Simulation summary

Task: estimate the HSE06-D3(BJ)//r2SCAN+rVV10 result for the etch step (*Si)2(*SiF)Si• + BCl3(g) → (*Si)2(*SiF)SiCl + BCl2(g) (the dangling bond taking Cl from BCl3) on Si(100) 2×1 with both atoms of every dimer bearing one F (1.18 nm^2 surface supercell) (remark: not checked against measurements).
Answer: reaction energy (from the separated reactants to the separated products) 0.95 eV

Q: What does r2SCAN+rVV10 give for fully Si–OH terminated 4H-SiC(0001) (one OH per top Si) after F replaces 3.1 × 10¹⁴ OH per cm² (0.98 nm^2 surface supercell) (remark: on the hexagonally stacked one of this polytype's two terraces; the starting surface has a lower form)?
A: The mean Bader charge before the modification (surface Si bonded to 1 F of the added atoms) is 3.02 e, the mean Bader charge after the modification (surface Si bonded to 1 F of the added atoms) is 3.04 e, the mean length of the intact back bonds to C before the modification (surface Si bonded to 1 F of the added atoms) is 1.877 Å and the mean length of the intact back bonds to C after the modification (surface Si bonded to 1 F of the added atoms) is 1.869 Å.

Q: What does scalar-relativistic ωB97M-V give for the isolated neutral Mn–Fe diatomic system (lowest state found, referenced to the free atoms) (remark: not checked against measurements)?
A: The interaction energy (0.2 Å apart) is 11813.5 eV, the interaction energy (0.25 Å apart) is 7156.2 eV, the interaction energy (0.3 Å apart) is 4588.4 eV, the interaction energy (0.35 Å apart) is 3107.6 eV, the interaction energy (0.4 Å apart) is 2201.5 eV and the interaction energy (0.45 Å apart) is 1568.9 eV.

Q: What does PBEsol + Boltzmann transport with a constant mean free path give for antiperovskite La3AlN (r2SCAN-optimized geometry) (remark: the same calculation in r2SCAN missed its lab check; without dispersion, so weakly bound layers or chains may lie too far apart)?
A: The apparent carrier density from the size of the mean Hall coefficient at 295 K is 32.8 ×10²² cm⁻³ and the Hall mobility at 295 K per nm of mean free path is 0.0983 cm²/(V s).